Calculated properties

## orthorhombic Au₂CaGeS₄ (I222), on the lattice of CaAg2GeS4
HSE06 results
remark: without LO-TO splitting
maximum zone-center phonon frequency (no LO-TO splitting): 389 1/cm